Computed values

Compound	Space group	Case	Functional	Remark	Result
niobium trialuminide	I4/mmm, No. 139	D022 structure, under a constant hydrostatic pressure of 8 GPa, in tension along [001], other stresses relaxed, stress and strain counted from the hydrostatic state	RPBE	not checked against measurements; in r2SCAN an instability sets in before the peak	ideal tensile strength (first peak of the true stress) 36.9 GPa; engineering tensile strain at the peak stress 27.5 %
Ni	Fm-3m	in tension along [100], other stresses relaxed	PBEsol	this method missed its lab check; in PBEsol an instability sets in before the peak	ideal tensile strength (first peak of the true stress) 41.2 GPa; ratio of the ideal strength to the Young's modulus 0.221
Ni3Sn4	C2/m	Ni3Sn4-type structure, axes b < c < a, β = 105°, in tension along [001], other stresses relaxed	RPBE	the same calculation in r2SCAN missed its lab check	ideal tensile strength (first peak of the true stress) 5.36 GPa
niobium nitride	Fm-3m, No. 225	under a constant hydrostatic tension of 2 GPa, in tension along [100], other stresses relaxed, stress and strain counted from the hydrostatic state	r2SCAN	not checked against measurements; in r2SCAN the structure is unstable, or nearly so, even before it's strained; earlier instabilities weren't tested	ideal tensile strength (first peak of the true stress) 28.8 GPa; engineering tensile strain at the peak stress 12.5 %
hafnium disilicide	Cmcm, No. 63	C49 structure, axes c < a < b, in tension along [100], other stresses relaxed	PBEsol	the same calculation in r2SCAN missed its lab check; in r2SCAN an instability sets in before the peak	ideal tensile strength (first peak of the true stress) 22.1 GPa
AlN	F-43m	in tension along [111], other stresses relaxed	PBEsol	the same calculation in r2SCAN missed its lab check	ideal tensile strength (first peak of the true stress) 41.6 GPa
tungsten	Im-3m, No. 229	ordered alloy with molybdenum at a site fraction x = 1/16 on the tungsten sublattice, neutral W15Mo cell of symmetry Pm-3m, in tension along [100], other stresses relaxed	r2SCAN	not checked against measurements; earlier instabilities weren't tested	ideal tensile strength (first peak of the true stress) 32.3 GPa; engineering tensile strain at the peak stress 15 %
copper	Fm-3m, No. 225	ordered alloy with antimony at a site fraction x = 1/16 on the copper sublattice, neutral Cu15Sb cell of symmetry Im-3m, in tension along [110], other stresses relaxed	r2SCAN	not checked against measurements; earlier instabilities weren't tested	ideal tensile strength (first peak of the true stress) 4.02 GPa; engineering tensile strain at the peak stress 7.5 %; change in the ideal tensile strength from the pure host's -26.1 %